Computed values

DFT-PBEsol gives dhcp aluminum a near-Fermi-level density of states (DOS, window half-width ≈ 0.2 eV) of 0.409 states/eV per atom, a mean magnitude of the group velocity on the Fermi surface of 12.68 10⁵ m/s, a VRH shear modulus G of 28.67 GPa, a Young's modulus (Voigt–Reuss–Hill average) of 76.81 GPa, an elastic stiffness c11 of 127.6 GPa and an elastic stiffness c12 of 61.82 GPa. Measurements on Al (Fm-3m) find a Young's modulus of 70.3 GPa (99% purity). Measurements on Al (fcc, Fm-3m) find a shear modulus of 26.1 GPa (polycrystal).
DFT (r2SCAN) gives ordered Mg$_{0.5}$Zn$_{0.5}$Cu$_{3}$ (#123) a lattice parameter a of 3.686 Å, a unit cell dimension c of 7.332 Å, a density of 7.852 g/cm^3, an average nearest-neighbor distance ⟨d$_{NN}$⟩ of 2.570 Å, a shortest Cu–neighbor distance in the first coordination shell of 2.557 Å and a maximum distance from Cu to its first-shell neighbors of 2.642 Å.
SevenNet-l3i5 (machine-learned potential) predicts that CoCuAg2 (P4/mmm) has a minimum optical phonon frequency ω$_{min}$ at the Γ point (imaginary modes negative) of 79.66 cm^-1.
DFT (r2SCAN) predicts that In2Ga5As7 (P1) (+2.4% biaxial strain in the (100) plane) has a maximum distance from As to its first-shell neighbors of 2.663 Å and an out-of-plane strain normal to (100) of -1.382 %.